Sc₅Ga₃ (space group C2/m), Lu at the Sc position (Lu_Sc) (site 3 of 4), 1 in 20 / r2SCAN / substitution energy 0.04 eV
Ca2MgS3 (space group P-3m1), Zn substituting for Mg, 1 in 4 / HSE06 (remark: doubtful: it includes the strain energy of another functional's geometry) / substitution energy 2.03 eV